First-principles data

| Formula | Space group | Case | experimental value | Functional | Remark | Result |
|---|---|---|---|---|---|---|
| monoclinic Sc2GeSiO7 | Cm | - | - | HSE06 | - | theoretical band gap 6.49 eV |
| trigonal YBr | P-3m1 | - | - | r2SCAN+D3(BJ) | - | formation energy -1.50 eV per atom |
| tetragonal TiO2 | I4/mmm | - | TiO2 (phase not stated): band gap = 3.2 eV (bulk) | GW (G0W0 from PBEsol) | - | theoretical band gap 3.23 eV |
| trigonal TaMoSe2Te2 | P3m1 | I(Te) (next to 3 Ta), 1 in 8 | - | LDA | doubtful: it includes the strain energy of another functional's geometry | substitution energy -0.97 eV |
| (0 1 0)-oriented orthorhombic TiTaNbMo3 surface | Cmm2 | 6.8 Å film | - | r2SCAN+rVV10 | - | density of states within about 0.2 eV of the Fermi level 1.104 states/eV per atom |
| monoclinic Sc2AlIn3N6 | C2/m | - | - | SevenNet-l3i5 (machine-learned potential) | - | formation energy -0.65 eV per atom |
| tetragonal W2CrReO12 | I4/mmm | - | - | PBE | - | theoretical band gap 0.00 eV |
| (1 0 0)-oriented monoclinic Ti2WSi6 surface | C2/m | 8.1 Å film | - | PW91 | doubtful: it includes the strain energy of another functional's geometry | surface energy 1.60 J/m² |
| AgMg3 | - | (0001)-oriented film, about 12 Å thick | - | PBEsol | - | work function 3.95 eV |
| CdSe | - | (10-10)-oriented film, about 15 Å thick, with S for the outermost Se | - | PBE0@PBE | - | ionization energy 6.74 eV |
| Sn3V2O8 | C2 | - | - | rev-vdW-DF2 | - | electron effective mass 1.58 electron masses |
| monoclinic AlGa3Te2Se2 | Cm | - | - | PBE+D3(BJ) | - | density 4.963 g/cm³; mean distance to the nearest neighbour 2.511 Å; lattice constant a 13.61 Å; lattice constant b 7.861 Å; lattice constant c 9.302 Å; β of the conventional cell 119.2 ° |
| (1 1 0)-oriented 3C-SiC surface | - | 10.8 Å film, hydrogen-capped | - | revPBE | - | ionization energy 5.04 eV |
| monoclinic WMoO6 | Pm | ultrathin sheet, 2 layers | - | rVV10 | doubtful | ionization energy 7.77 eV |
| monoclinic Hf3Zr2S9Se | Cm | ultrathin sheet, 2 layers | - | LDA | doubtful | electron affinity 5.40 eV |
| AgCu2AuSn2 | I4mm | - | - | PBE | - | lattice constant a 4.205 Å; lattice constant c 12.82 Å; density 9.804 g/cm³; mean distance to the nearest neighbour 2.727 Å; shortest distance between two atoms 2.685 Å |